Simulation summary

PET-OMat-S+D3(BJ) (machine-learned potential) run on HfSeS (P-3m1), -4.5% biaxial strain in the (0001) plane, other dimensions held finished: E_strain = 47.26 meV atom⁻¹, mean in-plane stress (negative in compression) = -8.017 GPa
MACE-MPA-0 (machine-learned potential) run on monoclinic BaB2S4 (Cc, No. 9), biaxial ε_∥ = +2.4%, (100) plane finished: E_strain = 4.398 meV atom⁻¹, mean in-plane stress (negative in compression) = 1.287 GPa
PET-MAD-S 1.6+D3(BJ) (machine-learned potential) run on trigonal GeSSe (P3m1, No. 156), +1% strain applied along the [1-100] axis finished: E_strain = 0.630 meV atom⁻¹, uniaxial normal stress (compression negative) = 0.983 GPa
LDA run on tetragonal TiHfO4 (I-4m2, No. 119), ε_biax = +1.5% in the (110) plane, all other strains zero finished: E_strain = 6.659 meV atom⁻¹, mean in-plane stress (negative in compression) = 6.045 GPa